corundum (Al2O3), Mo interstitial defect, charge +2, spin 1, about S6 symmetry, nucleus: Al with 6 O at 1.79 to 2.13 Å, 2.3 Å from the atom with the most spin, mean of 2 alike; DD-PBE0 on HSE06 geometries; quadrupole coupling eQVzz/h of ²⁷Al -7.01 MHz; net spin on the atom (in its Voronoi cell) -0.001 electrons
HCHO adsorbed on Mo(110) precovered with 2.3 acac per nm², 1.75 nm² cell, acac: acetylacetonate; r2SCAN+rVV10//rev-vdW-DF2 (remark: the same calculation in rev-vdW-DF2 missed its lab check on clean surfaces; the layer has a lower arrangement that the search missed); adsorption energy (negative if bound) -2.47 eV
interstitial H2O (molecular or as 2 OH) in a-In-Ga-Zn-O with In:Ga:Zn = 1:2:1, at a site beside a void where it rests at charge 0 as two hydroxyls, with O bonded to Ga at 1.96 Å, Ga at 1.98 Å, and O bonded to In at 2.22 Å, In at 2.27 Å, In at 2.28 Å, Fermi level at the conduction band minimum, against water vapour; hybrid DFT (HSE06) (remark: a learned potential made the glass; not checked against measurements, and a related check on crystals missed; without dispersion; one site in one model); formation energy (charge 0) -1.46 eV
Ni2Si in Pnma, Ag migration by the vacancy mechanism, on Ni's site, paired with a vacancy of Ni, axes b < a < c; DFT (r2SCAN) (remark: this method missed its lab check); activation energy of diffusion at a fixed vacancy concentration 1.06 eV
non-crystalline In-Zn oxide of metal composition In:Zn = 5:1, In atom (bonded to 6 O at 2.08 to 2.23 Å), non-defective cell, melt-quench realization 3; r2SCAN with semicore states (remark: such values missed their lab check, which had only other elements; a learned potential made the glass); quadrupole coupling C_Q of ¹¹⁵In 141 MHz
bixbyite In2O3, In-site Pt, In site with S6 point symmetry, q = +2, N_unpaired = 1, no scattering by free carriers, 1×10²⁰ defects per cm³; r2SCAN + T-matrix and Boltzmann transport (remark: this method missed its lab check on dopants that give free carriers; the defect's scattering is probably a little low; leaves out scattering by the defect's spin or reorientation; sensitive to a small gap between the defect's levels); mean phonon-defect scattering rate (0.5 THz) 0.039 ns⁻¹; mean phonon-defect scattering rate (1 THz) 0.51 ns⁻¹; mean phonon-defect scattering rate (1.5 THz) 2.2 ns⁻¹; mean phonon-defect scattering rate (2 THz) 6.8 ns⁻¹; mean phonon-defect scattering rate (3 THz) 25 ns⁻¹; mean phonon-defect scattering rate (4 THz) 48 ns⁻¹
PCH3* → CH3* + P* on Al/Cu-terminated η2-CuAl(001) (axes b < c < a); rev-vdW-DF2; C-P distance in the transition state (breaking bond) 2.24 Å; magnitude of the transition state's imaginary frequency (rigid slab) 357 cm-1; net Bader charge on the adsorbate in the transition state -1.33 e; zero-point correction to the forward barrier -0.07 eV
AlN, complex of a missing N atom and Al-site Zn, spin-1/2 center with charge +1, near-Cs symmetry; PBEsol on HSE06 geometries; net spin on all the Al atoms 0.58 electrons; net spin on all the N atoms 0.30 electrons; net spin on all the Zn atoms 0.12 electrons
3C-SiC(001)-2×1 with the rest of the surface covered by H, reaction GeH4(g) → GeH3* + H* (dissociative adsorption) at the two atoms of one dimer (bare Si and bare Si), slab model with a 1.52 nm² lateral cell; transition-state theory on r2SCAN+rVV10 (remark: this method missed its lab check on barriers); log10 of the rate of crossing the barrier in s⁻¹ (from the gas at 1 Torr, per free site, 1100 °C) 4.0; log10 of the rate of crossing the barrier in s⁻¹ (from the gas at 1 Torr, per free site, 1350 °C) 4.0; log10 of the rate of crossing the barrier in s⁻¹ (from the gas at 1 Torr, per free site, 1600 °C) 3.9; log10 of the rate constant of crossing the barrier in s⁻¹ (from the adsorbed state, 1100 °C) 11.9; log10 of the rate constant of crossing the barrier in s⁻¹ (from the adsorbed state, 1350 °C) 12.0
Zr(NH2)2F2 + NH3 → Zr(NH2)3F + HF (gas-phase protonolysis); collision-limit rate theory on ωB97M-V//ωB97X-D3(BJ) (remark: this method missed its lab check on rates; no saddle was found, and the real rate may be far lower); log10 of an upper bound on the reaction probability per collision (100 °C, high-pressure limit) -16.7; log10 of an upper bound on the reaction probability per collision (200 °C, high-pressure limit) -13.2; log10 of an upper bound on the reaction probability per collision (300 °C, high-pressure limit) -11.0; log10 of an upper bound on the reaction probability per collision (400 °C, high-pressure limit) -9.3
amorphous InGaZnO_x (In/Ga/Zn molar ratio 2/3/1), O atom (bonded to 2 Ga and 1 Zn; 3.09 Å from the defect) at an O vacancy (charge 0; the missing O was bonded to 2 In, 1 Ga and 1 Zn; nearest metals Zn at 1.6 Å, Ga at 1.7 Å, In at 2.4 Å, In at 2.6 Å and In at 3.5 Å); DFT (r2SCAN) (remark: such values missed their lab check; a learned potential made the glass); quadrupole coupling C_Q of ¹⁷O 4.79 MHz; field-gradient asymmetry η 0.22
a (100) superlattice of anatase TiO2 and ZrO2, 3 and 1 cation planes in turn, stress-free, space group P21/m; HSE06 on r2SCAN+rVV10 geometries (remark: not checked against measurements); calculated band gap 3.77 eV
WO2F2* → WO2F* + F* on O-precovered, Si-terminated tetragonal WSi2(112) (4.8 O/nm²), slab area 1.24 × 10⁻¹⁴ cm² per cell; r2SCAN+rVV10//rev-vdW-DF2 (remark: the same calculation in rev-vdW-DF2 missed its lab check on clean surfaces' barriers; the barrier may be too high, as the path starts above the reactants' lowest state; the saddle has no imaginary mode on a rigid slab; the surface itself rearranges); energy of the transition state less that on the clean surface, both relative to the gas -0.27 eV
(0001) GaN capped with Al2O3, O atom (bonded to 3 Al at 1.79 to 1.84 Å; 5.2 Å from the defect's centre; 3.1 Å into the amorphous Al2O3 from the interface at the Ga face (0001) of GaN) at an O vacancy (charge +2; 1.1 Å into the amorphous Al2O3 from the interface at the Ga face (0001) of GaN) in a stack; HSE06 ΔSCF (remark: atoms' shifts narrowly missed their lab check; one small model of the interface; the glass has partly ordered; includes a wider rearrangement of the stack); core-level O 1s binding-energy shift (relative to the same atom without the defect) 0.96 eV
gas-phase ligand-exchange reaction TaCl5 + GeH4 → TaHCl4 + GeH3Cl; transition-state theory with Eckart tunneling on CCSD(T)//ωB97X-D3(BJ) (remark: not checked against measurements; its basis overbinds saddles with such heavy atoms, so the barrier is probably too low); log10 of the rate constant in cm³ molecule⁻¹ s⁻¹ (100 °C, high-pressure limit) -25.9; log10 of the rate constant in cm³ molecule⁻¹ s⁻¹ (200 °C, high-pressure limit) -23.2; log10 of the rate constant in cm³ molecule⁻¹ s⁻¹ (300 °C, high-pressure limit) -21.3; log10 of the rate constant in cm³ molecule⁻¹ s⁻¹ (400 °C, high-pressure limit) -20.0
clean Si(111)(2×2), adatom–rest-atom model, Cl atom (in ClH2Si; bonded to Si) of reacted SiH2Cl2 (split into ClH2Si (on Si) and Cl (on Si)), adsorbed at a surface density of 0.65 × 10¹⁴ per cm²; PBEsol ΔSCF on r2SCAN+rVV10 geometries (remark: its lab check passed, but had no case like this; the real surface's full reconstruction is left out; other products may be lower); core-level Cl 2p3/2 binding energy (from the vacuum level of the adsorbate-free surface, calibrated to one measured line) 204.40 eV
amorphous HfO2 film on amorphous InGa3Zn2O8, O vacancy (charge +2; 2.0 Å into the amorphous HfO2 from the interface; nearest its centre are O at 2.2 Å, O at 2.2 Å and Hf at 2.3 Å) in a stack; PBEsol on HSE06 geometries (remark: atoms' shifts narrowly missed their lab check; one small model of the interface); initial-state Hf 4f binding-energy shift caused by the defect (one atom 3.4 Å from the defect's centre) 0.15 eV; initial-state O 1s binding-energy shift caused by the defect (one atom 3.5 Å from the defect's centre) 0.49 eV; initial-state O 1s binding-energy shift caused by the defect (one atom 3.7 Å from the defect's centre) 0.13 eV; initial-state O 1s binding-energy shift caused by the defect (one atom 3.8 Å from the defect's centre) 0.40 eV; initial-state Ga 2p binding-energy shift caused by the defect (one atom 3.9 Å from the defect's centre) 0.41 eV
baddeleyite-type HfO2, complex of a N interstitial defect and Hf-site Sn, defect charge +2, electron spin 1/2, point symmetry ~C1; hybrid DFT (HSE06); net spin on all the Hf atoms 0.01 electrons; net spin on all the N atoms 0.67 electrons; net spin on all the O atoms 0.32 electrons; net spin on all the Sn atoms 0.00 electrons
gaseous Rh(SiH3), name: (silyl)rhodium; G0W0@ωB97X-D3(BJ)//ωB97X-D3(BJ) (remark: not checked against measurements); binding energy of occupied level 1 (counted from the highest, with levels of like energy grouped) 8.2 eV; binding energy of occupied level 2 (counted from the highest, with levels of like energy grouped) 8.9 eV; binding energy of occupied level 3 (counted from the highest, with levels of like energy grouped) 9.6 eV; binding energy of occupied level 4 (counted from the highest, with levels of like energy grouped) 9.7 eV; binding energy of occupied level 5 (counted from the highest, with levels of like energy grouped) 10.0 eV; binding energy of occupied level 6 (counted from the highest, with levels of like energy grouped) 10.7 eV
the reaction AlH(hfac)* → Al(hfac)* + H* on Al/Cu-terminated θ-CuAl2(101), hfac: hexafluoroacetylacetonate; rev-vdW-DF2; Al-H distance in the transition state (breaking bond) 2.60 Å; magnitude of the transition state's imaginary frequency (rigid slab) 269 cm-1; net Bader charge on the adsorbate in the transition state -1.23 e; zero-point correction to the forward barrier -0.06 eV
monoclinic ZrO2 in P21/c, interstitial O, net spin 1 μB at charge +1 and 0 μB at charge 0; DD-r2SCAN + one-dimensional multiphonon theory with HSE06 coupling (remark: one charge is never the lowest (negative U); one vibration describes it poorly; the host also self-traps holes; from an extrapolated curve; such values missed their lab check badly, and real capture can be far faster); direct multiphonon capture cross-section at 300 K (hole capture at charge 0) 4.4e-15 cm²
CH2CHCHCH2(ads) → CH2CHCHCH(ads) + H(ads) on hexagonal MoSi2(10-11) (Si termination); rev-vdW-DF2; C-H distance in the transition state (breaking bond) 1.61 Å; magnitude of the transition state's imaginary frequency (rigid slab) 964 cm-1; net Bader charge on the adsorbate in the transition state -2.19 e; zero-point correction to the forward barrier -0.20 eV
HCl* → Cl* + H*, RhAl(110), Al/Rh-terminated, 8.9 O·nm⁻² pre-adsorbed, slab area 1.01 × 10⁻¹⁴ cm² per cell; harmonic transition-state theory on r2SCAN+rVV10//rev-vdW-DF2 (remark: the same calculation in rev-vdW-DF2 missed its lab check on clean surfaces' barriers; the surface itself rearranges; the saddle has no imaginary mode on a rigid slab; may include a further rebuilding of the surface); log10 of the backward rate constant in s⁻¹ (300 °C, per site at unit coverages) -0.1
amorphous InGaZnO_x (In/Ga/Zn molar ratio 1/3/2), In atom (bonded to 6 O; 3.67 Å from the defect) at an O vacancy holding one H (charge +1; as H on metal; the missing O was bonded to 2 Ga and 1 Zn; nearest metals Ga at 1.8 Å, Ga at 1.9 Å, Zn at 2.2 Å, Ga at 2.9 Å and Zn at 3.4 Å); DFT (r2SCAN) (remark: such values missed their lab check, which had only other elements; a learned potential made the glass); quadrupole coupling C_Q of ¹¹⁵In 128 MHz; field-gradient asymmetry η 0.56